Calculated properties

rhombohedral Ti₃Co₄Zn (space group No. 166) by DFT-PBEsol → enthalpy of formation -0.42 eV atom⁻¹
Sr2HfS4 (space group Pbam) by DFT (LDA) (remark: doubtful: it includes the strain energy of another functional's geometry) → enthalpy of formation -2.04 eV atom⁻¹
cubic MgZrIrIn (space group No. 216) by DFT (LDA) → enthalpy of formation -0.55 eV atom⁻¹
In2AlBSb4 (space group Amm2) by PET-OMat-S (machine-learned potential) → enthalpy of formation 0.15 eV atom⁻¹
tetragonal CsRb₂TaPo₄ (space group No. 121) by AM05+SOC (remark: doubtful: it includes the strain energy of another functional's geometry) → enthalpy of formation -0.43 eV atom⁻¹
monoclinic MgZn₂SSe₂ (space group No. 8) by WC (remark: doubtful: it includes the strain energy of another functional's geometry) → enthalpy of formation -0.91 eV atom⁻¹
MgTa2Ti (space group P4/mmm) by LAK → enthalpy of formation 0.17 eV atom⁻¹
CaLaCu2As2 (space group P-3m1) by DFT-HSE06 (remark: doubtful: it includes the strain energy of another functional's geometry) → enthalpy of formation -1.01 eV atom⁻¹
trigonal SnZr₂S₃Se₃ (space group No. 156) by r²SCAN+D3(BJ) → enthalpy of formation -1.32 eV atom⁻¹
tetragonal Zr₆CO₅ (space group No. 123) by TM → enthalpy of formation -2.29 eV atom⁻¹
CdHg3S4 (space group P-43m) by AM05 → enthalpy of formation -0.36 eV atom⁻¹
rhombohedral BiInSe₃ (space group No. 160) by HSE06+D3(BJ) → enthalpy of formation -0.52 eV atom⁻¹